MS-B86bl gives Y₂ZnTiO₆ (space group R3̄) an enthalpy of formation of -2.9 eV atom⁻¹.
GGA-PBEsol gives ordered Ge₀.₈Sn₀.₂ (space group R3m) an enthalpy of formation of 0.0 eV atom⁻¹.
GGA-PBEsol predicts that Zr₂Mo₂CN₃ (space group Cmmm) has an enthalpy of formation of -0.9 eV atom⁻¹.
GGA-PBEsol gives ordered Al₀.₂₅Ga₀.₇₅As₀.₂₅Sb₀.₇₅ (space group Pmm2) an enthalpy of formation of -0.2 eV atom⁻¹.